r²SCAN on r²SCAN+rVV10 geometries run on pristine β-Si3N4(0001), surface N atom (bonded to 2 Si, and to W of the adsorbate; 0.2 Å below the adsorbate-free surface's top heavy atom) beside the adsorbed product of the step WF5* → WF4* + F* (earlier: WF6 dissociates at its bond to F), coverage 0.67 per nm² (remark: the surface is metastable, as it has a lower form; the product may have lower forms; less sure, as electrons probably drifted into a level that the hole pulls down) finished: q_Bader(N) with the core hole (hole charge included) = -1.45 e
r²SCAN run on HZO (HfZrO4) in Pc, no. 7, La–N complex (La_Zr–N_O), polar orthorhombic phase, Hf and Zr in alternate (001) planes, charge 0, on the O site with 2 Zr at 2.04 to 2.16 Å and 1 Hf at 2.13 Å, atom: N with 1 O at 1.54 Å, 2 Zr at 2.12 to 2.82 Å, 1 Hf at 2.14 Å and 1 La at 2.44 Å, part of the defect finished: ground-state q_Bader(N) = -0.96 e
r²SCAN run on wurtzite gallium nitride in P63mc, no. 186, F–Mg complex (F_N–Mg_Ga), charge -1 finished: q_Bader(N) for one atom 2.9 Å from the defect center = -1.61 e, q_Bader(N) for one atom 3.0 Å from the defect center = -1.59 e, q_Bader(Ga) for one atom 3.1 Å from the defect center = 1.62 e, q_Bader(Ga) for one atom 3.2 Å from the defect center = 1.60 e, q_Bader(Ga) for one atom 3.4 Å from the defect center = 1.61 e, q_Bader(N) for one atom 3.4 Å from the defect center = -1.60 e
r²SCAN run on wurtzite AlN in P63mc, Y on Al's site next to a vacancy of Al, charge -3 finished: q_Bader(N) for one atom 3.0 Å from the defect center = -2.33 e, q_Bader(Al) for one atom 3.3 Å from the defect center = 2.39 e, q_Bader(Al) for one atom 3.4 Å from the defect center = 2.39 e, q_Bader(N) for one atom 3.6 Å from the defect center = -2.33 e, q_Bader(Al) for one atom 3.9 Å from the defect center = 2.40 e, average partial charge from Bader analysis of 2 aluminum atoms 4.1 Å away from the defect center = 2.39 e
r²SCAN on r²SCAN+rVV10 geometries run on pristine β-Ga2O3(010), N atom (bonded to 2 C and Hf, and to Ga of the surface; N-C 1.47 to 1.48 Å, N-Hf 2.52 Å, N-surface Ga 1.94 Å; one of 2 alike) of intact adsorbed Hf(NMe2)4, coverage 0.73 per nm² (remark: the surface is metastable, as it has a lower form; partly dissociated, with a bond stretched by over 18%; a bond of the surface opens) finished: ground-state partial charge on N from Bader analysis = -1.26 e, q_Bader(N) with the core hole (hole charge included) = -1.19 e, ΔN_Bader of the adsorbate (core-hole state minus ground state, overestimates charge transfer) = 0.28, initial-state N 1s CLS range over like atoms (max − min) = 0.06 eV
r²SCAN run on one additional N atom incorporated in an amorphous Ir45Ta55 matrix, in one cell, at the most stable site, with nearby atoms Ta 2.08, Ta 2.12, Ta 2.18, Ta 2.23, Ta 2.31, Ta 2.48 Å away (remark: a learned potential made the glass) finished: Bader charge on N = -1.75 e, estimated partial volume per N atom = 3.8 Å³, Δr_max over all host atoms (found for Ta) = 0.60 Å
r²SCAN on r²SCAN+rVV10 geometries run on OH-terminated anatase TiO2(001) (4.7 terminal OH nm⁻²), N atom (bonded to 2 C, and to Ti of the surface) of intact adsorbed imidazole, coverage 0.78 per nm² (remark: the real surface's full reconstruction is left out) finished: ground-state partial charge on N from Bader analysis = -1.33 e, q_Bader(N) with the core hole (hole charge included) = -1.19 e, ΔN_Bader of the adsorbate (core-hole state minus ground state, overestimates charge transfer) = 0.17
r²SCAN on r²SCAN+rVV10 geometries run on hydroxylated m-HfO2(-111) slab with 2.3 singly coordinated and 2.3 bridge-bonded OH groups per nm² of surface, N atom (in C6H18N3Sn; bonded to 2 C and Sn) of the adsorbed product of the step O-H* + Sn(NMe2)4 → O-Sn(NMe2)3* + HNMe2, coverage 0.76 per nm² (remark: the product may have lower forms) finished: ground-state partial charge on N from Bader analysis = -1.28 e, q_Bader(N) with the core hole (hole charge included) = -1.19 e, ΔN_Bader of the adsorbate (core-hole state minus ground state, overestimates charge transfer) = 0.19
r²SCAN on r²SCAN+rVV10 geometries run on clean (110) surface of tungsten, N atom (bonded to 2 C and Ti) of intact adsorbed Ti(NMe2)4, coverage 0.88 per nm² (remark: at best metastable, as a reacted form is lower; the hole is probably overscreened in this small cell; a charge-transfer final state, so the main line may lie higher) finished: q_Bader(N) with the core hole (hole charge included) = -1.18 e, ΔN_Bader of the adsorbate (core-hole state minus ground state, overestimates charge transfer) = 0.77
r²SCAN on r²SCAN+rVV10 geometries run on bare Mo(110), N atom (bonded to O and Co, and to 3 Mo of the surface) of intact adsorbed Co(CO)3(NO), coverage 0.89 per nm² finished: ground-state partial charge on N from Bader analysis = -0.70 e, q_Bader(N) with the core hole (hole charge included) = -0.77 e, ΔN_Bader of the adsorbate (core-hole state minus ground state, overestimates charge transfer) = 0.90
r²SCAN on r²SCAN+rVV10 geometries run on TiN(111) with a complete NH monolayer at the would-be N positions, surface N atom (bonded to 3 Ti, and to In of the adsorbate; level with the adsorbate-free surface's top heavy atom) beside the adsorbed product of the step N-H* + InMe3 → N-InMe2* + CH4, coverage 1.08 per nm² (remark: an idealized termination; the product may have lower forms) finished: ground-state partial charge on N from Bader analysis = -1.52 e, q_Bader(N) with the core hole (hole charge included) = -1.33 e
r²SCAN run on TaN(001)/a-SiO2/TaN(001) MIM structure with 4.0 added oxygen atoms per nm², N atom (bonded to 5 Ta at 2.03 to 2.17 Å; 3.2 Å from the defect's centre; 2.7 Å into the electrode from the electrode's outer plane) at interstitial O (3.3 Å into the electrode from the electrode's outer plane) in a stack (remark: one small model of the interface; includes a wider rearrangement of the stack) finished: Bader partial charge q of nitrogen (ground state) = -1.69 e
r²SCAN on r²SCAN+rVV10 geometries run on α-cristobalite SiO2(101) surface with 4.9 single silanol groups per nm², N atom (in F4H3N2W; bonded to H, N and W; donating an H bond to O) of the adsorbed product of the step O-WF5* + N2H4 → O-WF4(NHNH2)* + HF (earlier: WF6 binds at O-H and loses F as HF), coverage 0.61 per nm² (remark: the product may have lower forms) finished: ground-state partial charge on N from Bader analysis = -0.75 e, q_Bader(N) with the core hole (hole charge included) = -0.81 e, ΔN_Bader of the adsorbate (core-hole state minus ground state, overestimates charge transfer) = 0.18
r²SCAN run on tantalum disilicide (TaSi2) in P6222, no. 180, N trapped at a vacancy of Si, N next to 1 Si and 2 Ta finished: Bader charge on N = -1.77 e, volume of the N atom's Bader basin = 11.8 Å³
r²SCAN on r²SCAN+rVV10 geometries run on clean (111) surface of copper, N atom (in C2H6N; bonded to 2 C, and to 2 Cu of the surface) of the adsorbed product of the step Ta(NMe2)5 → Ta(NMe2)4* + NMe2*, coverage 1.14 per nm² (remark: the product may have lower forms) finished: ground-state partial charge on N from Bader analysis = -1.16 e
r²SCAN run on Ti5Si3 in P63/mcm, N trapped at a vacancy of Si, N next to 4 Ti finished: Bader charge on N = -1.74 e, volume of the N atom's Bader basin = 14.7 Å³
r²SCAN run on tungsten carbide (WC) in P-6m2, no. 187, N interstitial defect (N_i), most stable site, N takes a site of C and pushes that atom out, N next to 1 C, host C displaced off the lattice sites finished: Bader charge on N = -1.51 e, volume of the N atom's Bader basin = 7.6 Å³
r²SCAN on r²SCAN+rVV10 geometries run on F-covered Si(100)-p(2×1) with all dimers doubly occupied (one F per dimer Si), N atom (bonded to 2 C and Ti; one of 3 alike) of intact adsorbed Ti(NMe2)4, coverage 0.85 per nm² (remark: partly dissociated, with a bond stretched by over 18%; at best metastable, as a reacted form is lower) finished: ground-state partial charge on N from Bader analysis = -1.23 e, q_Bader(N) with the core hole (hole charge included) = -1.18 e, ΔN_Bader of the adsorbate (core-hole state minus ground state, overestimates charge transfer) = 0.14, initial-state N 1s CLS range over like atoms (max − min) = 0.29 eV
r²SCAN on r²SCAN+rVV10 geometries run on hydroxylated monoclinic ZrO2(-111), with 4.5 bridging OH per nm², N atom (in C7H10NZr; bonded to 2 C and Zr, and to Zr of the surface) of the adsorbed product of the step O-Zr(C5H5)(NMe2)2* → O-Zr(C5H5)(NMeCH2)* + HNMe2 (earlier: ZrCp(NMe2)3 binds at O-H and loses NMe2 as HNMe2), coverage 0.75 per nm² (remark: the product may have lower forms) finished: ground-state partial charge on N from Bader analysis = -1.34 e, q_Bader(N) with the core hole (hole charge included) = -1.23 e, ΔN_Bader of the adsorbate (core-hole state minus ground state, overestimates charge transfer) = 0.27
r²SCAN on r²SCAN+rVV10 geometries run on clean (0001) surface of cobalt, N atom (in CH3N; bonded to C, and to 3 Co of the surface) of the adsorbed product of the step NMe2* → NMe* + CH3* (earlier: NMe2 is adsorbed alone), coverage 1.19 per nm² (remark: the product may have lower forms) finished: ground-state partial charge on N from Bader analysis = -1.15 e, q_Bader(N) with the core hole (hole charge included) = -1.15 e, site-resolved N spin moment in the electronic ground state = 0.16 μ_B, N local magnetic moment (spin part, with core hole) = 0.12 μ_B, ΔN_Bader of the adsorbate (core-hole state minus ground state, overestimates charge transfer) = 0.88
r²SCAN on r²SCAN+rVV10 geometries run on bare Ru(0001), N atom (bonded to 2 C and W) of intact adsorbed W(NtBu)2(NMe2)2, coverage 0.63 per nm² (remark: partly dissociated, with a bond stretched by over 18%; at best metastable, as a reacted form is lower) finished: ground-state partial charge on N from Bader analysis = -1.23 e, q_Bader(N) with the core hole (hole charge included) = -1.18 e, ΔN_Bader of the adsorbate (core-hole state minus ground state, overestimates charge transfer) = 0.77
r²SCAN run on h-BN in P63/mmc, O on N's site next to interstitial H, at the measured lattice, charge 0, atom: N with 3 B at 1.42 to 1.49 Å, 2.3 Å from the defect finished: ground-state q_Bader(N) = -2.21 e, defect-induced change in the Bader charge on nitrogen = 0.01 e
r²SCAN on r²SCAN+rVV10 geometries run on clean (110) surface of GaAs, N atom (bonded to 3 H, and to Ga of the surface) of intact adsorbed NH3, coverage 0.74 per nm² finished: ground-state partial charge on N from Bader analysis = -1.30 e, q_Bader(N) with the core hole (hole charge included) = -1.30 e, ΔN_Bader of the adsorbate (core-hole state minus ground state, overestimates charge transfer) = 0.32
r²SCAN on r²SCAN+rVV10 geometries run on bare Rh(111), N atom (in C4H10NSi; bonded to 2 C and Si) of reacted SiH3(NEt2) (split into C4H10NSi (on Rh) and 3 × H (on Rh)), coverage 1.01 per nm² (remark: other products may be lower) finished: ground-state partial charge on N from Bader analysis = -1.57 e, q_Bader(N) with the core hole (hole charge included) = -1.35 e, ΔN_Bader of the adsorbate (core-hole state minus ground state, overestimates charge transfer) = 0.78
r²SCAN on r²SCAN+rVV10 geometries run on bare (100)-oriented germanium surface with asymmetric dimers in a primitive (2×2) pattern, N atom (in C8H24N4Ta; bonded to 2 C and Ta; N-C 1.45 to 1.46 Å, N-Ta 1.96 Å; one of 2 alike) of the adsorbed product of the step Ta(NMe2)5 → Ta(NMe2)4* + NMe2*, coverage 0.78 per nm² (remark: the product may have lower forms) finished: ground-state partial charge on N from Bader analysis = -1.25 e, q_Bader(N) with the core hole (hole charge included) = -1.19 e, ΔN_Bader of the adsorbate (core-hole state minus ground state, overestimates charge transfer) = 0.34, initial-state N 1s CLS range over like atoms (max − min) = 0.12 eV
r²SCAN on r²SCAN+rVV10 geometries run on bare Pt(111), N atom (bonded to 3 H, and to Pt of the surface) of intact adsorbed NH3, coverage 0.94 per nm² finished: ground-state partial charge on N from Bader analysis = -1.14 e, q_Bader(N) with the core hole (hole charge included) = -1.29 e, ΔN_Bader of the adsorbate (core-hole state minus ground state, overestimates charge transfer) = 0.48
r²SCAN run on 2H-molybdenum disulfide in P63/mmc, no. 194, N–Ta complex (N_S–Ta_Mo), 2H polytype, at the measured lattice, charge 0, atom: N with 2 Mo at 2.00 Å and 1 Ta at 2.02 Å, part of the defect finished: ground-state q_Bader(N) = -1.17 e
r²SCAN on r²SCAN+rVV10 geometries run on clean hexagonal La2O3(0001), N atom (bonded to 2 H and C, and to La of the surface; donating 2 H bonds to O) of intact adsorbed aniline, coverage 0.83 per nm² (remark: a little less sure, as it converged slowly) finished: q_Bader(N) with the core hole (hole charge included) = -1.29 e, ΔN_Bader of the adsorbate (core-hole state minus ground state, overestimates charge transfer) = 0.16
r²SCAN on r²SCAN+rVV10 geometries run on amorphous Si2N2O slab with 1.7 NH2/nm², 3.4 OH/nm² and 3.4 NH/nm² on its surface, surface N atom (bonded to H and Si, and to C of the adsorbate; 1.2 Å below the adsorbate-free surface's top heavy atom) beside reacted CF3COOH (inserted into a surface Si-N bond), coverage 0.85 per nm² (remark: one small patch, and a learned potential made the glass; the surface is metastable, as it has a lower form; other products may be lower) finished: ground-state partial charge on N from Bader analysis = -1.61 e, q_Bader(N) with the core hole (hole charge included) = -1.41 e
r²SCAN on r²SCAN+rVV10 geometries run on non-crystalline InGaZnO4 carrying 6.9 OH per nm² of surface, N atom (in C4H13N2OZr; bonded to 2 C and Zr, and to Ga of the surface) of the adsorbed product of the step O-Zr(NMe2)3* + H2O → O-Zr(NMe2)2(OH)* + HNMe2 (earlier: Zr(NMe2)4 binds at O-H and loses NMe2 as HNMe2), coverage 0.86 per nm² (remark: one small patch, and a learned potential made the glass; the surface is metastable, as it has a lower form; the product may have lower forms) finished: ground-state partial charge on N from Bader analysis = -1.28 e, q_Bader(N) with the core hole (hole charge included) = -1.21 e, ΔN_Bader of the adsorbate (core-hole state minus ground state, overestimates charge transfer) = 0.25